First-principles data

Calculations on tetragonal Nb3C3Sb (space group No. 123) with r2SCAN meta-GGA yield a density of 7.09 g/cc, an energy relative to competing phases of 177 meV/atom, a cohesive energy of 6.76 eV atom⁻¹ and a density of states at the Fermi level of 0.37 per eV per atom.
With r²SCAN+rVV10, we obtain for rhombohedral Ni4AlPSe4 (space group No. 160) a density of 5.86 g/cc, an energy relative to competing phases of 97 meV/atom and a cohesive energy of 4.25 eV atom⁻¹.
Calculations on AuSiNS (space group C2/c) with r2SCAN meta-GGA yield a density of 6.54 g/cc, an energy relative to competing phases of 96 meV/atom and a cohesive energy of 4.61 eV atom⁻¹.
With r²SCAN+rVV10, we obtain for trigonal TbInSb2 (space group No. 156) a density of 6.54 g/cc and an energy relative to competing phases of 238 meV/atom.
Calculations on monoclinic K4CuSb3 (space group No. 4) with r2SCAN meta-GGA yield a density of 3.29 g/cc, an energy relative to competing phases of 46 meV/atom and a cohesive energy of 2.33 eV atom⁻¹.
Calculations on tetragonal MnCo2Ir (space group No. 129) with r2SCAN meta-GGA yield a density of 11.99 g/cc, an energy relative to competing phases of 110 meV/atom, a cohesive energy of 5.08 eV atom⁻¹ and a density of states at the Fermi level of 0.88 per eV per atom.
Calculations on tetragonal CuI (space group No. 84) with r2SCAN meta-GGA yield a density of 5.20 g/cc, an energy relative to competing phases of 7 meV/atom and a cohesive energy of 2.78 eV atom⁻¹. Experimentally, CuI (F-43m) has a density of 5.63 g/cm³ (298 K) and a cohesive energy of 2.65 eV per atom.
With r2SCAN meta-GGA, we obtain for orthorhombic BaNb2Ni (space group No. 64) a density of 5.46 g/cc, an energy relative to competing phases of 99 meV/atom, a cohesive energy of 4.92 eV atom⁻¹ and a density of states at the Fermi level of 1.12 per eV per atom.
Calculations on tetragonal Mg2MnRuN4 (space group No. 123) with r2SCAN meta-GGA yield a density of 5.75 g/cc, an energy relative to competing phases of 253 meV/atom, a cohesive energy of 4.38 eV atom⁻¹ and a density of states at the Fermi level of 0.24 per eV per atom.
Calculations on trigonal ScTi2C2N (space group No. 156) with r2SCAN meta-GGA yield a density of 4.68 g/cc, a cohesive energy of 6.84 eV atom⁻¹ and a density of states at the Fermi level of 0.118 per eV per atom.
With r²SCAN+rVV10, we obtain for Cu4(SO4)Te (space group P21/c) a density of 5.95 g/cc, an energy relative to competing phases of 21 meV/atom, a cohesive energy of 4.11 eV atom⁻¹ and a density of states at the Fermi level of 0.21 per eV per atom.
With r²SCAN+rVV10, we obtain for hexagonal Nb2MoTe4 (space group No. 169) a density of 7.37 g/cc, an energy relative to competing phases of 37 meV/atom and a cohesive energy of 4.66 eV atom⁻¹.